Calculated properties

At the HSE06, on the structure from r²SCAN+U level, Be18Al3CrO24 (P-31m) shows an electronic dielectric constant of 3.05.

According to r2SCAN meta-GGA, Mn4Al3Si5 (P4mm) has a ΔE_f of -0.27 eV/atom.